{"formula": "gas-phase oxidative addition Pt(CH3)2(cod) + CH3OH → PtH(CH3O)(CH3)2(cod)", "case": "cod: 1,5-cyclooctadiene", "xc": "transition-state theory with Eckart tunneling on ωB97M-V//ωB97X-D3(BJ)", "remark": "this method missed its lab check on rates; part of the path wasn't followed, so the barrier may be higher; may be far slower at low pressure", "log10(k∞/cm³ molecule⁻¹ s⁻¹) at 100 °C": -40.5, "log10(k∞/cm³ molecule⁻¹ s⁻¹) at 200 °C": -34.9, "log10(k∞/cm³ molecule⁻¹ s⁻¹) at 300 °C": -31.2, "log10(k∞/cm³ molecule⁻¹ s⁻¹) at 400 °C": -28.6}
{"formula": "electron-attachment-induced SiH3 loss from gas-phase Ti(SiH3)Cl3 giving TiCl3⁻", "xc": "B2GP-PLYP-D3(BJ)//ωB97X-D3(BJ)", "remark": "not checked against measurements", "reaction threshold energy from thermochemistry at 0 K [eV]": -0.15}
{"formula": "NH2/NH-terminated amorphous Si3N4 (4.3 NH2/nm², 4.3 NH/nm²)", "case": "reaction N-H* + Ru(PhEt)(Et-chd) → N-Ru(Et-chd)(PhEt·H)* (Ru(PhEt)(Et-chd) = (1-ethyl-1,4-cyclohexadiene)(ethylbenzene)ruthenium) at a full inhibitor layer of butanal (bound by butanal → C4H8O*; 0.9 per nm²), cell footprint 1.16 nm²", "xc": "r²SCAN+rVV10", "remark": "an unconfirmed saddle; one patch of a glass that a learned potential made; the slab has a lower form", "qB(reacting N, TS) from Bader charge analysis [e]": -1.60, "qB(reacting H, TS) from Bader charge analysis [e]": 0.28, "qB(reacting Ru, TS) from Bader charge analysis [e]": 0.76, "qB(reacting C, TS) from Bader charge analysis [e]": -0.13}
{"formula": "Ba3Cd2Sb4", "sg": "C2/m", "case": "r2SCAN structure, axes b < c < a", "xc": "LAK + Boltzmann transport with a constant relaxation time", "remark": "the same calculation in r2SCAN missed its lab check on Hall coefficients for a constant mean free path; without dispersion, so weakly bound layers or chains may lie too far apart; its Fermi surface is small, so slight doping could change this greatly; so anisotropic that a polycrystal's value can lie far from the mean", "direction-averaged ordinary low-field Hall coefficient RH at 295 K (negative for electrons) [×10⁻¹⁰ m³/C]": 122}
{"formula": "gaseous Cu(hfac)(CO)", "case": "hfac: hexafluoroacetylacetonato", "xc": "PBE0-D3(BJ)", "d(Cu-O), centre to ligand [Å]": 1.942, "d(Cu-C), centre to ligand [Å]": 1.775, "IAO atomic charge at the Cu center [e]": 0.83, "Bader charge of the central Cu atom [e]": 0.80}
{"formula": "perovskite-phase SrTiO3 with 2 interstitial hydrogen and 1 strontium vacancy for every 4 formula units", "case": "minimum-energy configuration among those sampled, fully optimized, Cm symmetry, a ≤ b ≤ c in pseudocubic notation", "xc": "PBEsol on r²SCAN+rVV10 geometries", "remark": "not checked against measurements", "average oxygen Born charge along a [e]": -3.01, "average Born dynamical charge of O along b [e]": -2.75, "mean O Born charge Z* parallel to the c axis [e]": -2.54, "average hydrogen Born charge along a [e]": 0.35, "average Born dynamical charge of H along b [e]": 0.38, "mean H Born charge Z* parallel to the c axis [e]": 0.38}
{"formula": "chlorine-terminated Si(001)-2×1 surface with SB steps in the rebonded configuration", "case": "reaction H(g) + Cl* → HCl(g) (abstraction by a radical) at a surface Si atom that is rebonded to a step, cell cross-section 4.73 nm² parallel to the surface", "xc": "transition-state theory on RPBE//r²SCAN+rVV10", "remark": "r2SCAN+rVV10 missed its lab check on barriers", "log10 r (r in s⁻¹ per free site), from the gas phase at 1 Torr and 400 °C": 3.9, "log10 r (r in s⁻¹ per free site), from the gas phase at 1 Torr and 600 °C": 4.4, "log10 r (r in s⁻¹ per free site), from the gas phase at 1 Torr and 800 °C": 4.7, "log10 r (r in s⁻¹ per free site), from the gas phase at 1 Torr and 1000 °C": 4.9}
{"formula": "one Hf atom on suspended single-layer 1H-WS2 with two vertically aligned S vacancies, one per face", "case": "at the site where it adsorbs", "xc": "r²SCAN+rVV10", "remark": "this method missed its lab check", "distance of the atom from the monolayer mid-plane [Å]": 1.99}
{"formula": "gaseous IrO2F", "case": "name: fluorodioxoiridium", "xc": "ωB97M-V//ωB97X-D3(BJ)", "ΔE_relax (cation, neutral geometry → cation geometry) [eV]": -0.27, "energy of the relaxed anion relative to the anion at the neutral geometry [eV]": -0.30}
{"formula": "Rh", "sg": "Fm-3m, cubic", "case": "phosphorus interstitial (P_{i})", "xc": "RPBE + defect scattering theory", "dρ_0/dc (c → 0) [μΩ cm per at.%]": 3.70}
{"formula": "ZnGaInO4", "sg": "P2/m, monoclinic", "case": "nitrogen-nitrogen pair (N_{O}–N_{O}), ordered cation distribution, stable (not metastable) configuration for each charge state", "xc": "DD-r²SCAN", "remark": "the supercell may bias an open shell's anisotropy; not checked against measurements", "∂E^f/∂ε_biax, (001) plane, tensile ε > 0, q = -1, EF = VBM [meV/%]": -70, "∂E_form/∂ε for [100] uniaxial loading with free lateral relaxation, tensile strain positive, charge -1, Fermi energy at the VBM [meV/%]": -9}
{"formula": "SiF3-NHSiH3 + HCl reaction in water (Si–N bond breaking, silicon nitride cluster model)", "case": "associative mechanism, 3 additional explicit waters, preformed etchant complex at 1 mol/L", "xc": "ωB97M-V/C-PCM//B3LYP-D4", "remark": "this method missed its lab check; ωB97M-V's Si-N barriers are far below those from measured etch rates", "activation free energy at 25 °C (largest rise from the reactants or any earlier minimum, on or off the pathway) [kJ mol⁻¹]": 72.1, "log10 of the per-bond transition state theory rate in s⁻¹ at 25 °C with 1 M preformed etchant complex": 0.2}
{"formula": "dissociative (e,2e) reaction of gas-phase SiF yielding Si⁺ and atomic F", "xc": "PBE0-D3(BJ)//ωB97X-D3(BJ)", "remark": "not checked against measurements", "reaction threshold energy from thermochemistry at 0 K [eV]": 14.14}
{"formula": "Zn-doped tetragonal (P42/nmc) Hf0.5Zr0.5O2 with Zn on 9.38% of cation sites and compensating vacancies on 4.69% of O sites", "case": "fully relaxed, single Zr15Hf14Zn3O61 SQS", "xc": "r²SCAN+rVV10", "remark": "this method missed its lab check; the tetragonal cell is distorted, and is tetragonal only on average", "mean static relative permittivity at constant strain": 25.3, "lowest principal static dielectric constant at constant strain": 23.4, "intermediate principal static dielectric constant (strain-clamped)": 24.8, "ε_max^S (static, largest principal value)": 27.7}
{"formula": "ion-pair production in the gas phase (e + Si2HCl5 → SiHCl2⁺ + SiCl3⁻ + e)", "case": "parent molecule: pentachlorodisilane", "xc": "CCSD(T)//ωB97X-D3(BJ)", "remark": "not checked against measurements", "reaction threshold energy from thermochemistry at 0 K [eV]": 8.18}
{"formula": "rutile SnO2", "sg": "P42/mnm", "case": "C on O's site, charge -1, spin 1/2, about C2v symmetry, nucleus: O with 3 Sn at 2.07 Å, 3.42 Å from the atom with the most spin, mean of 2 alike", "xc": "HSE06 hybrid DFT", "isotropic ¹⁷O hyperfine constant A_iso [MHz]": -1.93, "anisotropic part b of the ¹⁷O hyperfine interaction (A∥ = a_iso + 2b) [MHz]": -1.22, "e²qQ/h for ¹⁷O [MHz]": 6.57, "EFG asymmetry parameter η": 0.09, "spin density integrated over the atom's Voronoi cell [electrons]": 0.009, "l = 1 component of the spin population in the atom's PAW sphere [electrons]": 0.004}
{"formula": "Ta", "sg": "Im-3m", "case": "free-standing 1.33 nm diameter [110] nanowire, 36 atoms per repeat", "xc": "PBEsol on rescaled r²SCAN geometries", "remark": "this method missed its lab check on elements' work functions", "workfunction ϕ [eV]": 3.88}
{"formula": "single gas-phase pair of neutral Se and Pd atoms", "case": "lowest-lying state found, classical elastic scattering, repulsive part of the interaction, vs. relative kinetic energy", "xc": "scalar-relativistic ωB97M-V", "remark": "not checked against measurements", "momentum-transfer cross section at 100 eV [Å²]": 4.46, "momentum-transfer cross section at 300 eV [Å²]": 2.92, "momentum-transfer cross section at 1000 eV [Å²]": 1.61, "momentum-transfer cross section at 3000 eV [Å²]": 0.846}
{"formula": "gas-phase reaction [Cu(NEtMe)]2 → 2 Cu(NEtMe)", "xc": "ωB97M-V//PBE0-D3(BJ)", "remark": "not checked against measurements", "dissociation enthalpy at 298 K [kJ mol⁻¹]": 251.6, "ΔGr at 298 K and 1 bar [kJ mol⁻¹]": 189, "ΔGr at 500 K and 1 bar [kJ mol⁻¹]": 145, "ΔGr at 700 K and 1 bar [kJ mol⁻¹]": 101}
{"formula": "ZnSe", "sg": "F-43m", "case": "antiphase boundary on (110), after sliding sideways from the ideal structure, under 3% tensile strain along the plane's normal, counting the work against that constant stress, repeated every 31 Å", "xc": "HSE06 on r²SCAN geometries", "remark": "not checked against measurements", "calculated bandgap narrowing [eV]": 1.114, "valence band maximum relative to that of the perfect crystal [eV]": 0.753, "conduction band offset relative to the perfect crystal (positive upward) [eV]": -0.360, "calculated Eg without the fault [eV]": 2.212}
{"formula": "gaseous MoCl5(NHMe2)", "case": "name: pentachloro(dimethylamine)molybdenum", "xc": "binary-encounter-Bethe (BEB) theory on Hartree-Fock orbitals with an ωB97M-V threshold", "remark": "not checked against measurements; its ionization threshold is unsure; Hartree-Fock's electronic state may differ from DFT's", "total electron impact ionisation cross-section at 70 eV [Å²]": 26.4, "total electron impact ionisation cross-section at 100 eV [Å²]": 25.7, "total electron impact ionisation cross-section at 200 eV [Å²]": 20.3, "total electron impact ionisation cross-section at 500 eV [Å²]": 11.9, "total electron impact ionisation cross-section at 1000 eV [Å²]": 7.18}
{"formula": "a-HfO2 with a surface OH coverage of 6.7 per nm²", "case": "reaction O-H* + Hf(OtBu)4 → O-Hf(OtBu)3* + tBuOH (Hf(OtBu)4 = tetrakis(tert-butoxo)hafnium) at a full inhibitor layer of butanethiol (bound by BuSH + OH* → C4H9S* + H2O; 3.3 per nm²), less one molecule per cell,, cell footprint 1.19 nm²", "xc": "rev-vdW-DF2//r²SCAN+rVV10", "remark": "not checked against measurements; an unconfirmed saddle; crowded by its periodic images; one patch of a glass that a learned potential made", "activation barrier from the adsorbed state [eV]": 0.51}
{"formula": "gaseous VO2(OH)⁻", "case": "doublet, anion of: hydroxodioxovanadium", "xc": "ωB97X-D3(BJ)", "Hirshfeld atomic charge of V [e]": 0.35, "Hirshfeld net atomic charge of each oxygen atom bonded only to the central vanadium atom [e]": -0.53, "Hirshfeld partial charge of the OH fragment [e]": -0.30, "Hirshfeld spin population on the V atom": 1.03, "unpaired spin population on each terminal O of the central V from Hirshfeld analysis": -0.02, "Hirshfeld spin population on the hydroxo ligand": 0.01}
{"formula": "amorphous phase of In-Ga-Zn-O with 3:1:1 cation stoichiometry", "case": "O atom (neighbours In at 2.01 Å (which has 5 O), In at 2.07 Å (5 O), In at 2.08 Å (6 O); 2.83 Å from the defect) at an O vacancy (charge 0; the missing O was bonded to 3 In; nearest metals In at 1.7 Å, In at 1.8 Å, In at 2.2 Å, In at 3.2 Å and Ga at 3.6 Å), convolved with a 1 eV broadening function, energies calibrated on the observed peak of ZnO", "xc": "LAK with a full core hole on r²SCAN geometries", "remark": "such values missed their lab check; a learned potential made the glass", "O K-edge absorption onset at a cross section of 0.25 Mb [eV]": 531.04, "centre of gravity of the oxygen K-edge X-ray absorption spectrum over 528–548 eV [eV]": 538.67, "position of the 1st of 3 absorption peaks at the O K edge [eV]": 533.2, "energy position of oxygen K-edge XANES peak 2 of 3 [eV]": 535.6, "E_peak (O K-edge absorption, peak 3 of 3) [eV]": 540.3}
{"formula": "alpha-quartz SiO2", "sg": "P3221", "case": "Li on Si's site, in the growth that favours it most, with chemical potentials relative to the elements of -3.14 eV for Li and -6.86 eV for Si", "xc": "r²SCAN with HSE06 band edges", "remark": "not converged with the cell's size; not checked against measurements", "formation energy at the VBM for charge state +3 [eV]": 2.35, "formation energy at the VBM for charge state +2 [eV]": 3.72}
{"formula": "AlN(0001), with NH2 on three in four of the top Al atoms and NH3 on the rest", "case": "tetraisopropoxohafnium adsorbed, 1.00 nm² cell", "xc": "transition-state theory on optB88-vdW//r²SCAN+rVV10", "remark": "not checked against measurements; crowded by its periodic images; the polar slab has an unscreened field", "kB T² d ln k_des/dT for molecular desorption at 250 °C [eV]": 1.53, "common logarithm of k_des in s⁻¹ for the molecularly adsorbed species leaving intact at 150 °C": 2.6, "common logarithm of k_des in s⁻¹ for the molecularly adsorbed species leaving intact at 250 °C": 6.1, "common logarithm of k_des in s⁻¹ for the molecularly adsorbed species leaving intact at 350 °C": 8.4, "common logarithm of k_des in s⁻¹ for the molecularly adsorbed species leaving intact at 450 °C": 10.1}
{"formula": "hydroxylated m-ZrO2(-111) with 4.5 bridging OH/nm²", "case": "MoCl5 adsorbed on a full inhibitor layer of acetylacetone (enol) (bound by Hacac + OH* → C5H7O2* + H2O; 3.0 per nm²), 10 Pa gas pressure, 1.33 nm² cell", "xc": "transition-state theory on optB88-vdW//r²SCAN+rVV10", "remark": "not checked against measurements; the adsorbed precursor is ionized, so this holds only at about one per cell; with estimated vibrations", "lg θeq for molecular adsorption at 400 °C, with no reactions considered": -7.6}
{"formula": "amorphous oxide of In and Zn in the atomic ratio 1:5", "case": "O atom (bonded to 4 Zn; to 5 Zn without the defect; 2.96 Å from the defect) at an O vacancy (charge 0; the missing O was bonded to 4 Zn; nearest metals Zn at 1.4 Å, Zn at 1.7 Å, Zn at 2.1 Å, Zn at 2.5 Å and Zn at 3.6 Å)", "xc": "LAK on r²SCAN geometries", "remark": "such values missed their lab check; a learned potential made the glass", "¹⁷O quadrupolar coupling constant C_Q [MHz]": 1.52}
{"formula": "Al2La", "sg": "Fd-3m", "case": "Al vacancy", "xc": "PBEsol + defect scattering theory", "remark": "not checked against measurements", "dρ_0/dc (c → 0) [μΩ cm per at.%]": 26.1}
{"formula": "single gas-phase pair of neutral Mn and Bi atoms", "case": "lowest-lying state found, measured from the free-atom dissociation limit", "xc": "scalar-relativistic PBE0", "remark": "not checked against measurements", "E_int at R = 0.8 Å [eV]": 484.9, "E_int at R = 0.9 Å [eV]": 305.1}
{"formula": "clean TiN(100) surface", "case": "reaction MoOCl4 → MoOCl3* + Cl* at a full inhibitor layer of butanal (bound by butanal → C4H7O* + ½ H2; 5.6 per nm²), less one molecule per cell,, cell footprint 1.78 nm²", "xc": "r²SCAN+rVV10", "remark": "not checked against measurements; from a constrained structure, not a true saddle", "saddle-point energy relative to the isolated reactants [eV]": -2.98, "change in transition-state energy due to the inhibitor (inhibited − uninhibited, most favorable site on each) [eV]": 2.47}
{"formula": "the gas-phase dissociative electron attachment e⁻ + SnCl2(OMe2) → SnCl(OMe2)⁻ (as loosely held pieces) + Cl", "xc": "PBE0-D3(BJ)//ωB97X-D3(BJ)", "remark": "not checked against measurements", "reaction threshold energy from thermochemistry at 0 K [eV]": 2.99}